{"compound": "cubic AlSc", "space_group": "No. 221", "system": "Mo_Sc defect", "method": "PBEsol on r2SCAN geometries", "magnetic moment of Mo [μB]": 0}